* ordered ZrSiTe₀.₅Se₀.₅ (space group #99), +1% biaxial strain in the (110) plane: HSE06 softest optical mode frequency at q = 0 (negative if unstable) 84.86 1/cm
* In4AlAs3Sb2 (space group Cm): HSEsol+SOC calculated VBM–CBM gap 0.20 eV
* ordered W₀.₅Mo₀.₅S₁.₅Te₀.₅ (space group #156): r2SCAN+rVV10 enthalpy of formation -0.73 eV atom⁻¹
* LiCuAl₂S₄ (space group #82), on the lattice of LiCuAl2Se4: PBEsol (remark: without LO-TO splitting) ω_max(Γ) 368 1/cm
* Sn₂HfSiO₈ (space group #44): r2SCAN hole conductivity effective mass (directional harmonic mean) 1.562 m_0
* ordered Cd₀.₁₂₅Hg₀.₃₇₅Zn₀.₅Te (space group #156): GW (G₀W₀@r2SCAN) calculated direct gap E_g,dir 0.811 eV
* ordered In₀.₅Ga₀.₁₂₅Al₀.₃₇₅As (space group #115), on the lattice of In4GaAl3Sb8: M08-HX calculated VBM–CBM gap 1.68 eV
* ordered Ca₃Si₀.₅Ge₀.₅O (space group #44): HSE06 mean nearest-neighbour (NN) distance of germanium for a coordination number of 12 3.334 Å
* Nb3V2Fe (space group P2/m): r2SCAN near-Fermi-level density of states (DOS, window half-width ≈ 0.4 eV) 1.056 states/eV per atom, highest Γ-point phonon frequency of the simulation cell 269.4 1/cm
* SrInGe (space group C2/m): SevenNet-0 (machine-learned potential) modulus of rigidity (Hill average) 7.52 GPa, Hill-averaged Young's modulus 21.02 GPa, ν_H 0.397, aggregate compressional wave velocity V_P 2.842 km s⁻¹, polycrystalline transverse sound velocity 1.173 km s⁻¹, Debye temperature from elastic constants 130.4 K
* ordered Rh₃As₀.₅P₁.₅ (space group #42): PET-MAD-S 1.6 (machine-learned potential) (remark: doubtful: the cell and its end members may not have kept one structure) energy relative to the composition-weighted average of Rh₃P₂ and Rh₃As₂ in their P-4m2 forms 3.471 meV/atom
* SrLaAg₂Si₂ (space group #164), on the lattice of SrLaAg2Ge2: r2SCAN softest optical mode frequency at q = 0 (negative if unstable) 77.03 1/cm
* MAX-phase V₂GaC: PBEsol near-Fermi-level density of states (DOS, window half-width ≈ 0.2 eV) 0.559 states/eV per atom, structural energy difference relative to the R3m form -12.14 meV/atom
* Nb₃W₂Mo (space group #10): r2SCAN+SOC near-Fermi-level density of states (DOS, window half-width ≈ 0.2 eV) 0.618 states/eV per atom
* AgSn₂P₃ (space group #9), on the lattice of AgSn2As3: PBEsol average nearest-neighbor distance ⟨d_NN⟩ 2.559 Å, average nearest-neighbor distance at the 4-coordinate P site 2.611 Å
* PbCd₂Te₃ (space group #9): mTASK m_e* 0.45 m_0
* Li₂MnSnSe₄ (space group #82), -3% biaxial strain in the (001) plane: HSE06 total magnetic moment per atom 0.00 Bohr magnetons per atom
* ordered NbSi₀.₇₅Ge₀.₂₅S (space group #121): rVV10 elastic tensor component C33 141.5 GPa, elastic tensor component C44 78.92 GPa, ν_H 0.274
* Sc₄CS₃ (space group #139): HSE06 softest optical mode frequency at q = 0 (negative if unstable) 120.5 1/cm
* Ru₄NiPdAl₄ (space group #38): PBEsol mean atomic volume 13.2 Å³/atom
* ordered Rb₁.₂₅K₀.₇₅S (space group #6): mBEEF enthalpy of formation -1.20 eV atom⁻¹
* RbH₂I (space group #59), on the lattice of CsH2I: r2SCAN+D3(BJ) average nearest-neighbor distance ⟨d_NN⟩ 1.967 Å, average nearest-neighbor distance at the 6-coordinate Rb site 3.322 Å
* TiPd (space group #129): PET-OMat-S (machine-learned potential) (remark: without LO-TO splitting) ω_max(Γ) 242 1/cm
* ZrAs₂O₆F₂ (space group #164): HSE06+BSE lowest direct exciton binding energy 1.457 eV, energy of the first bright exciton 4.897 eV, RI at 589 nm (incl. excitons) 1.757